Hf2ZrSe4Te2 [#12] by DFT (LDA) (remark: doubtful: it includes the strain energy of another functional's geometry) => formation energy -1.15 eV per atom
Ta2VC3 [#15] by DFT-PBEsol => formation energy -0.59 eV per atom
Cs3TlSn2Cl12 [P-4m2] by PET-OMat-S (machine-learned potential) => formation energy -1.59 eV per atom
A15 Nb3Ga by SCAN (remark: doubtful: it includes the strain energy of another functional's geometry) => formation energy -0.27 eV per atom
Janus SnSSe, atomically thin sheet, 1 layer by PBE+D3(BJ) => formation energy -0.37 eV per atom
RuCoAl2 [#4] by MACE-MPA-0 (machine-learned potential) => formation energy -0.44 eV per atom
TaNbTe8 [P422] by DFT-PBEsol (remark: doubtful: it includes the strain energy of another functional's geometry) => formation energy -0.29 eV per atom
ordered InP0.5Sb0.5 [#156] by PET-OMAD-S+D3(BJ) (machine-learned potential) => formation energy -0.02 eV per atom
Fe3Ni5 [#10] by DFT (LDA) => formation energy 0.00 eV per atom
lead selenite [#11] by rev-vdW-DF2 => formation energy -1.17 eV per atom [experimental value: formation enthalpy -537.6 kJ/mol (monoclinic, 298 K)]
Fe4Ni [#12] by PET-OMat-S (machine-learned potential) => formation energy 0.01 eV per atom
Bi3SbS2Te4 [#8], atomically thin sheet, 1 layer by r2SCAN+D4 (remark: doubtful: it includes the strain energy of another functional's geometry) => formation energy -0.24 eV per atom
Hf2ZrS6 [P-31m], sheet, 1 layer by DFT-PBE (remark: doubtful: it includes the strain energy of another functional's geometry) => formation energy -1.64 eV per atom
ordered GaSb0.25P0.75 [#215] by MACE-MPA-0 (machine-learned potential) => formation energy -0.31 eV per atom
RbAlHf2SO5 [Pmmm] by SevenNet-l3i5+D3(BJ) (machine-learned potential) => formation energy -2.55 eV per atom
Y2Sc2AlInN6 [P2/m] by MACE-MPA-0 (machine-learned potential) => formation energy -1.25 eV per atom
NbW3Se8 [Pmm2] by PET-OMat-S (machine-learned potential) (remark: doubtful: it includes the strain energy of another functional's geometry) => formation energy -0.61 eV per atom
Mg2ZnCd2O5 [#8] by MACE-MPA-0 (machine-learned potential) => formation energy -1.86 eV per atom
chromium mononitride [#187] by DFT-PBE (remark: doubtful: it includes the strain energy of another functional's geometry) => formation energy -0.52 eV per atom [experimental value: CrN (Fm-3m): formation enthalpy -29.8 kcal/mol (298 K)]
Hg2ZnTe3 [#44] by DFT-PBEsol (remark: doubtful: it includes the strain energy of another functional's geometry) => formation energy -0.20 eV per atom
Hf5N5S2 [#12] by SevenNet-l3i5 (machine-learned potential) => formation energy -1.61 eV per atom
Na6AuCuO4 [#65] by MACE-MPA-0 (machine-learned potential) => formation energy -1.21 eV per atom
cadmium pyrophosphate [#12] by DFT-PBE => formation energy -1.91 eV per atom
La2SO6 [C2/c] by DFT-PBEsol => formation energy -2.85 eV per atom